Calculated properties

With DD-RSH-CAM, we obtain for an interstitial nitrogen atom in Al4AsSb3 [P-43m] (alloy with an ordered atomic arrangement) (remark: a lower state may be missing; spin-orbit coupling matters here, and is left out; this method missed its lab check) a (+/0) thermodynamic transition level above the valence band edge of 0.26 eV, a (+/0) thermodynamic transition level below the conduction band edge of 1.21 eV, a (0/-) thermodynamic transition level above the valence band edge of 0.93 eV, a (0/-) thermodynamic transition level below the conduction band edge of 0.54 eV, a (-/3-) thermodynamic transition level above the valence band edge of 1.05 eV and a (-/3-) thermodynamic transition level below the conduction band edge of 0.42 eV.
Calculations on an excess Mn atom in non-crystalline HfSiO4 (average of the lowest-energy sites of the cells) with r2SCAN (remark: not checked against measurements; a learned potential made the glass) yield a (3+/2+) thermodynamic transition level above the valence band edge of 0.66 eV and a (2+/0) thermodynamic transition level above the valence band edge of 3.38 eV.
Calculations on a carbon dopant on an oxygen site in tetragonal BTO [P4mm] (substitutional on Wyckoff letter c (multiplicity 2), titanium coordination number 2, mean neighbour distance 1.99 Å) with r2SCAN with HSE06 band edges (remark: the perfect host is probably unstable at 0 K; an unsure finite-size correction; the host's gap is unsure) yield a (6+/4+) thermodynamic transition level above the valence band edge of 2.32 eV and a (6+/4+) thermodynamic transition level below the conduction band edge of 0.98 eV.
Calculations on a silicon dopant on a zinc site in S3SeZn4 [P-43m] (alloy with an ordered atomic arrangement) with HSE06 (remark: the host's gap may be too narrow) yield a (2+/0) thermodynamic transition level above the valence band edge of 2.15 eV and a (2+/0) thermodynamic transition level below the conduction band edge of 0.89 eV.
With G₀W₀@r2SCAN + r2SCAN relaxation energies, we obtain for a platinum dopant on an aluminum site in AlGa3P4 [P-43m] (alloy with an ordered atomic arrangement) (remark: spin-orbit coupling matters here, and is left out; less sure for a partly filled d or f shell; a lower state may be missing; a charge may not be stable; not converged with the cell's size; not checked against measurements) a (+/0) thermodynamic transition level above the valence band edge of 0.86 eV and a (0/-) thermodynamic transition level above the valence band edge of 1.04 eV.
With DD-r2SCAN, we obtain for a pair made of a carbon-on-silicon antisite defect and a chlorine dopant on a carbon site in 4H-silicon carbide (h site of C, k site of Si, net magnetization 1 μB in the +2 charge state and 0 μB in the +1 charge state, +2 charge state in a metastable structure) a (2+/+) thermodynamic transition level above the valence band edge of 2.20 eV and a (2+/+) thermodynamic transition level below the conduction band edge of 1.31 eV.
With r2SCAN, we obtain for a pair made of a cadmium dopant on a gallium site and a phosphorus vacancy in 3C-gallium(III) phosphide (global-minimum configuration found for each charge state) (remark: not checked against measurements) a (0/-) thermodynamic transition level above the valence band edge of 1.22 eV, a dε(0/-1)/dP, referenced to the VBM of -14 meV/GPa and a pressure coefficient of EC − ε(0/-1) of -5 meV/GPa.
With r2SCAN, we obtain for an excess Co atom in non-crystalline Y2O3 (average of the lowest-energy sites of the cells) (remark: not checked against measurements; a learned potential made the glass) a (3+/2+) thermodynamic transition level above the valence band edge of 0.98 eV, a (2+/+) thermodynamic transition level above the valence band edge of 2.00 eV and a (+/0) thermodynamic transition level above the valence band edge of 3.20 eV.